Computed values

PBEsol predicts that B20 PtAl (P213) (remark: without LO-TO splitting) has a highest zone-center phonon frequency of 345 cm-1. optB86b-vdW gives AlB3Sb3As (Cm, no. 8) a density of states within about 0.4 eV of the Fermi level of 0.066 states/eV per atom.